the transition state for diffusion of S into the Nb(110) surface, 1.6 S atoms/nm², between its most stable site on the surface and that up to 2.15 Å deep by rev-vdW-DF2 => height of S above the clean surface's top atoms -0.05 Å, distance from S to the nearest Nb 2.34 Å, Bader charge of S -1.25 e
the transition state for diffusion of S into the Ti(0001) surface, 1.9 S atoms/nm², between its most stable site on the surface and that up to 2.15 Å deep by rev-vdW-DF2 (remark: magnetic, but relaxed without spin; a whole plane shifted sideways, so it may depend on the slab's size) => height of S above the clean surface's top atoms -0.47 Å, distance from S to the nearest Ti 2.34 Å, Bader charge of S -1.65 e